DFT results

BaAl2Ti2O8 (space group P-3, no. 147) / HSE / net magnetic moment: 0.00 μB/atom